compound; case; theory; remark; result
interstitial O in amorphous In-Ga-Zn oxide (In:Ga:Zn = 2:1:1); at a site where it rests at charge 0 as a peroxide ion, with O bonded to In at 2.25 Å, In at 2.38 Å, In at 2.43 Å, and O bonded to In at 2.27 Å, Ga at 2.34 Å, In at 2.47 Å, Fermi level at the conduction band minimum, against ½O2; HISS; "a learned potential made the glass; not checked against measurements, and a related check on crystals missed; one site in one model"; defect formation energy, q = 0 0.88 eV
CH2NCHC adsorbate on the Co/Si-terminated CoSi(100) facet; -; r²SCAN+rVV10//rev-vdW-DF2; "the same calculation in rev-vdW-DF2 missed its lab check; the slab's lower magnetic state isn't used"; energy of formation from CH4(g), NH3(g) and H2(g) 4.42 eV
CH3CH adsorbed on Si-terminated TiSi(210) (axes b < c < a); -; optB88-vdW//rev-vdW-DF2; the same calculation in rev-vdW-DF2 missed its lab check; E_f (vs. CH4(g), H2(g)) 1.06 eV
one Cl atom replacing one O atom in a-InGaZnO4 cooled at a rate of 3 K ps⁻¹; at an O site originally bonded to Zn at 2.02 Å, In at 2.07 Å, Zn at 2.10 Å, In at 2.12 Å, Fermi level at the conduction band minimum, against ½Cl2 and ½O2; DD-PBE0; "a learned potential made the glass; not checked against measurements; one site in one model; the ion has left its site, so it's more like an interstitial near a neutral vacancy; includes a lasting rearrangement of the glass"; defect formation energy, q = -1 2.83 eV
O at an interstitial site in amorphous Ga-Zn oxide (Ga:Zn = 1:5 at. ratio); at a site where it rests at charge 0 as a peroxide ion, with O bonded to Zn at 2.03 Å, Zn at 2.04 Å, and O bonded to Zn at 1.90 Å, Zn at 2.16 Å, Fermi level at the conduction band minimum, against ½O2; HSE06 (relaxed in HSE06); "a learned potential made the glass; not checked against measurements, and a related check on crystals missed; one site in one model"; "defect formation energy, q = 0 0.91 eV; defect formation energy, q = -1 -0.42 eV; defect formation energy, q = -2 -1.87 eV"
CH2C(O)CHC(CH2)O adsorbed on Rh(111) already carrying 6.0 CO adsorbates per square nanometre; 1.01 nm² cell; r²SCAN+rVV10//rev-vdW-DF2; "the same calculation in rev-vdW-DF2 missed its lab check on clean surfaces; the slab's lower magnetic state isn't used"; "energy of formation from CH4(g), H2O(g) and H2(g) 5.04 eV; change in E_ads with respect to the pristine surface (positive = less strongly bound) 0.27 eV"
CH2CHCH adsorbate on the Hf/N-terminated HfN(100) facet; -; r²SCAN+rVV10//rev-vdW-DF2; the same calculation in rev-vdW-DF2 missed its lab check; E_f (vs. CH4(g), H2(g)) 2.62 eV
cyclic adsorbate cyclo[C(CH2CH3)CH2CH2CH2CH2] on a Ni(111) slab; -; optB88-vdW//rev-vdW-DF2; "the same calculation in rev-vdW-DF2 missed its lab check; some starts fell apart, so it may be short-lived"; E_f (vs. CH4(g), H2(g)) 4.81 eV